Crystal	Symmetry	System	Functional	Result
trigonal In5AlN6	#156	+1.5% biaxial strain in the (0001) plane, other dimensions held	PBEsol+D3	E_strain 6.384 meV/atom; average in-plane stress (σxx + σyy)/2 (tensile > 0) 4.426 GPa
cubic LiMgPtSn	#216	-	PBEsol	enthalpy of formation -0.69 eV per atom